DFT results

Cu2SeTe [Pmm2] was studied in PBE+D3(BJ), where its unit cell dimension a equals 3.048 Å, its b-axis lattice constant equals 3.951 Å and its c-axis lattice parameter equals 6.425 Å. Within rev-vdW-DF2, Cr substituting for W (next to 3 Se and 3 Te) in W2Se3Te [P3m1] (1 in 8) (remark: doubtful) is found to have a unit cell dimension a of 3.351 Å, a c-axis lattice parameter of 13.31 Å, a mean dopant–neighbour distance over the 6 closest atoms of 2.558 Å and a change in cell volume per atom of -0.760 %. Within GGA-PBE, Al4YLa3O12 [Im-3m] (remark: doubtful) is found to have a harmonic mean of the directional hole effective masses of 0.871 m₀. Within GGA-PBEsol, the (010) surface of ZrNb2 [Fmmm] (4.9 Å film) (remark: doubtful: it includes the strain energy of another functional's geometry) is found to have a γ_surf of 1.9 J m-2.